Simulation summary

Compound & Space group & Case & Functional & Remark & Surface formation energy [J m⁻²] \\
\hline
MnCo4Ga5 intermetallic & P4/mmm & (110) slab, 7.9 Å film & DFT (LDA) & doubtful: it includes the strain energy of another functional's geometry & 2.04 \\